First-principles data

r²SCAN run on vacant O site with nitrogen introduced, located close to where amorphous Al2O3 meets the (001) face of bixbyite In2O3, distance from interface 1 into the amorphous Al2O3: 1.9 Å (remark: one site in one model; not checked against measurements) finished: binding energy with respect to atomic N (positive = exothermic binding), q = 0 → 0 = 5.87 eV
ωB97M-V//ωB97X-D3(BJ) run on the gas-phase dissociative electron attachment e⁻ + InH(NEtMe) → In(NEtMe)⁻ + H (remark: not checked against measurements) finished: reaction threshold energy from thermochemistry at 0 K = 1.01 eV
r2SCAN+rVV10 run on clean Ge(111)-2×2 with adatoms, reaction BH3(g) → BH2* + H* (dissociative adsorption; BH2 goes to the Ge rest atom and H to the Ge adatom) at an adatom and the nearest rest atom (bare Ge and bare Ge), 1.66 nm² cell (remark: not checked against measurements) finished: reactant adsorption energy (negative if bound) = -1.26 eV
r2SCAN+rVV10 run on AlMe3 adsorbed on bare monoclinic WO3(001), undissociated, 0.92 molecules/nm² (remark: not checked against measurements; the gap nearly closes, so it's sensitive to the cell and method; at best metastable, as a reacted form is lower in r2SCAN+rVV10) finished: ΔE_ads relative to ½ Al2(CH3)6(g) = -0.72 eV
transition-state theory on ωB97M-V//r2SCAN+rVV10 run on amorphous HfO2 with 6.7 OH per nm², reaction O-H* + Hf(OtBu)4 → O-Hf(OtBu)3* + tBuOH (Hf(OtBu)4 = tetrakis(tert-butoxo)hafnium) at a full inhibitor layer of butanethiol (bound by BuSH + OH* → C4H9S* + H2O; 3.3 per nm²), less one molecule per cell,, 1.19 nm² cell, gas at 10 Pa (remark: not checked against measurements; an unconfirmed saddle; crowded by its periodic images; one patch of a glass that a learned potential made; with estimated vibrations) finished: Arrhenius activation energy for reaction from the adsorbed state (250 °C) = 0.14 eV, lg(k/s⁻¹) for the reaction starting from the adsorbed state, 250 °C = 9.0
r²SCAN run on amorphous mixed oxide of indium, gallium and zinc in the atomic proportions 2:1:3, O atom (bonded to 4 In at 2.09 to 2.52 Å), pristine structure from quench run 1 (remark: such values missed their lab check; a learned potential made the glass) finished: ¹⁷O quadrupolar coupling constant C_Q = 1.69 MHz, η (EFG) = 0.56
LDA run on rutile TiO2 with 1 Al_Ti and 1 H_i per 8-f.u. cell, coherent (101) epitaxy on RuO2, most stable of the configurations tested, P1, ideal rutile setting, single-domain state at 0 K, strain held fixed (remark: the same calculation in r2SCAN+rVV10 missed its lab check; for one orientation of the dopants; undoped rutile TiO2 comes out much too soft) finished: lowest eigenvalue of ε(0) = 64.8, middle eigenvalue of ε_static = 110, largest principal static dielectric constant = 120
r2SCAN+rVV10 run on SiH3(NiPr2) adsorbed on bare α-quartz SiO2(0001), closed by siloxane bridges, coverage 0.70 per nm², intact finished: sum of the net atomic Bader charges over the adsorbate = 0.02 e, adsorbate-induced shift of the vacuum level = 0.32 eV
HSE06 on r2SCAN geometries run on amorphous In-Ga-Zn oxide (In:Ga:Zn = 1:3:2), Zn atom (bonded to 4 O at 1.88 to 2.05 Å), defect-free, quenched sample 4 (remark: such values missed their lab check; a learned potential made the glass) finished: ⁶⁷Zn NQCC (C_Q) = -21.7 MHz
HSE06 on r2SCAN geometries run on amorphous mixed oxide of indium, gallium and zinc in the atomic proportions 3:1:1, Ga atom (neighbours O at 1.85, 1.87 and 1.88 Å; nearest metal In at 3.25 Å; 1.88 Å from the defect) with the most spin in its sphere at an O vacancy (charge +1; the missing O was bonded to 2 In and 1 Ga; nearest metals Ga at 1.9 Å, In at 2.2 Å, In at 2.6 Å, In at 3.5 Å and In at 3.7 Å) (remark: not checked against measurements; a learned potential made the glass; it may ionize in a larger cell; this method's Ga and In couplings were 30 to 70% too small in two measured radicals; the isotropic part lacks core polarization; this form is never the stable one in HSE06) finished: A_iso(⁶⁹Ga) = 2451 MHz, ⁶⁹Ga principal hyperfine coupling (smallest in magnitude) = 2398 MHz, ⁶⁹Ga hyperfine principal value (intermediate in magnitude) = 2399 MHz, ⁶⁹Ga hyperfine principal value (largest in magnitude) = 2555 MHz
r2SCAN+rVV10 run on clean Si0.75Ge0.25(001)-(2×1) strained to Si (−1.0%), reaction PH3(g) → PH2* + H* (dissociative adsorption) at the two atoms of one dimer (bare Si and bare Si), surface supercell of 2.36 nm² (remark: not checked against measurements; one random arrangement of the alloy) finished: reactant adsorption energy (negative if bound) = -1.40 eV, reaction energy from separated reactants to product = -2.32 eV
r²SCAN run on amorphous gallium zinc oxide with an atomic Ga:Zn ratio of 5:1, O atom (neighbours Ga at 1.84 Å (which has 3 O), Ga at 1.85 Å (4 O), Zn at 2.05 Å (5 O); 3.24 Å from the defect) at an O vacancy (charge +1; the missing O was bonded to 2 Ga and 1 Zn; nearest metals Ga at 1.8 Å, Zn at 2.0 Å, Ga at 2.7 Å, Ga at 3.2 Å and Ga at 3.7 Å) (remark: not checked against measurements; a learned potential made the glass; this form is never the stable one in HSE06) finished: Fermi contact coupling A_iso of ¹⁷O = -39.5 MHz, smallest-magnitude ¹⁷O A-tensor principal component = -30.2 MHz, intermediate-magnitude principal component of the oxygen-17 hyperfine interaction = -30.7 MHz, largest-magnitude principal value of the ¹⁷O hyperfine tensor = -57.6 MHz
one-shot HSE06 on r2SCAN+rVV10 orbitals and geometries run on free-standing (-111) slab of monoclinic (P21/c) Hf0.5Zr0.5O2 with 5 cation layers, Hf and Zr ordered in alternating planes, 4 × (O → NH) per face per 44 Å² surface cell (remark: not checked against measurements; sensitive to the arrangement of H) finished: ionization potential change ΔI compared with the bare slab (bulk valence band top to vacuum level, both faces averaged) = -2.01 eV
r2SCAN+rVV10 run on amorphous Al2O3 with 7.2 OH per nm², reaction O-H* + Ru(EtCp)2 → O-Ru(EtCp)* + EtCpH (Ru(EtCp)2 = bis(ethylcyclopentadienyl)ruthenium) at a full inhibitor layer of bis(dimethylamino)dimethylsilane (bound by SiMe2(NMe2)2 + H* → SiC4H12N* + C2H7N; 1.8 per nm²), less one molecule per cell,, 1.11 nm² cell (remark: an unconfirmed saddle; one patch of a glass that a learned potential made; the slab has a lower form) finished: length of the reacting H–C bond in the transition-state structure = 1.12 Å, length of the reacting Ru–O bond in the transition-state structure = 3.00 Å, length of the reacting O–H bond in the transition-state structure = 1.98 Å, reacting ruthenium–carbon distance at the transition state, shortest of 5 = 2.18 Å, TS Ru–C distance (reacting, longest of 5) = 2.43 Å
r2SCAN ΔSCF on HSE06 geometries run on monoclinic HfO2(001) on amorphous SiO2, O atom (bonded to 1 Si at 1.65 Å and 2 Hf at 2.11 to 2.37 Å; 1.6 Å from the defect's centre; 0.1 Å into the amorphous SiO2 from the interface) at an O vacancy with added 2 H (charge +2; 0.1 Å into the monoclinic HfO2 from the interface) in a stack (remark: atoms' shifts narrowly missed their lab check; one small model of the interface; includes this model's interface dipole) finished: O 1s core-level shift relative to the mean binding energy inside the defect-free monoclinic HfO2 = 1.87 eV
r2SCAN+rVV10//rev-vdW-DF2 run on the reaction Ir(CH2CHCH2)3(g) + 51/2 O3(g) → Ir(s) + 9 CO2(g) + 51/2 O2(g) + 15/2 H2O(g) (remark: this method missed its lab check, putting depositions too far uphill) finished: reaction energy (electronic) = -100.27 eV, reaction free energy at 200 °C with each gas at 1 bar = -110.50 eV, reaction free energy at 300 °C with each gas at 1 bar = -112.73 eV, reaction free energy at 400 °C with each gas at 1 bar = -114.90 eV
r²SCAN run on amorphous mixed oxide of indium, gallium and zinc in the atomic proportions 2:1:1, In atom (bonded to 6 O at 2.07 to 2.40 Å), pristine structure from quench run 1 (remark: such values missed their lab check, which had only other elements; a learned potential made the glass) finished: C_Q (e²qQ/h) of ¹¹⁵In = 262 MHz, η (EFG) = 0.77
r2SCAN+rVV10 run on free-standing (112) slab of tetragonal (P42/nmc) ZrO2 with 8 cation layers, indices w.r.t. 3.6×3.6×5.2 Å cell, O swapped for 2 F on both sides, 3× per side per 37 Å² (remark: not checked against measurements; it may have no barrier to the lower form; only metastable) finished: ⟨M–O⟩ bond length of 3-coordinated surface O atoms = 2.06 Å, avg. Bader charge of surface O (CN = 3) = -1.30 e
LAK + a wind-force scattering model run on copper dialuminide (CuAl2) (I4/mcm, no. 140), jump of one host Al atom into a neighboring Al vacancy, jump distance 2.7 Å, fractional displacement (-0.32, -0.32, 0) (remark: the same calculation in r2SCAN missed its lab check) finished: wind effective charge–resistivity product K for current along the hop direction (negative if the atom is pushed with the electrons) = -61 μΩ-cm
LAK on r2SCAN geometries run on amorphous mixed oxide of indium, gallium and zinc in the atomic proportions 3:2:1, O atom (bonded to 3 In and 1 Zn; 2.99 Å from the defect) at an O vacancy (charge +2; the missing O was bonded to 2 In and 1 Ga; nearest metals In at 2.2 Å, Ga at 2.3 Å, In at 2.6 Å, In at 3.0 Å and Ga at 3.4 Å) (remark: such values missed their lab check; a learned potential made the glass) finished: ¹⁷O quadrupolar coupling constant C_Q = 2.64 MHz
rev-vdW-DF2 run on a bilayer of α-In2Se3-type In2S3 (fourfold side up) on α-In2Se3-type In2S3 (fourfold side down) in AbBcA CaBbC stacking, sites lettered from the bottom, anions in capitals (remark: not checked against measurements) finished: interlayer C-mode frequency (rigid-layer approximation) = 14.5 cm⁻¹, interlayer breathing mode of rigid layers = 27.3 cm⁻¹
RPBE//r2SCAN+rVV10 run on pristine Mo(110), reaction RuCpEt(CO)2 → Ru(C5H5)(CO)2* + Et* (RuCpEt(CO)2 = dicarbonyl(cyclopentadienyl)(ethyl)ruthenium), supercell area of 1.12 nm² (remark: r2SCAN+rVV10 missed its lab check on barriers) finished: surface reaction barrier starting from the adsorbed state = 0.57 eV, energy of the transition state with respect to the separated reactants = -0.77 eV
dielectric-dependent r2SCAN hybrid on r2SCAN geometries run on GaAs (F-43m), As vacancy at the As core of the 90° Shockley partial, Burgers vector 1/6⟨112⟩, line along ⟨110⟩, glide plane (111), core structure: glide set, with the double-period reconstruction, one defect per 16.0 Å of line (remark: the same calculation in r2SCAN missed its lab check in Si; includes the potential of a charged line, which depends on the cell; a neighbour fills the vacancy at the core or in the bulk) finished: defect–dislocation interaction energy at EF = Eg/2 above the VBM, attraction counted as positive, charge -1 at the core and +1 in bulk = 2.44 eV
harmonic transition-state theory on optB88-vdW//rev-vdW-DF2 run on the reaction Al(CH3CH(CH2)CH3)(Cp)* → Al(CH3CH(CH2)CH3)* + (Cp)* on Al/Co-terminated CoAl(110) (remark: the same calculation in rev-vdW-DF2 missed its lab check on barriers) finished: base-10 logarithm of the per-site reverse rate constant in s⁻¹ at 300 °C and unit coverages = 10.5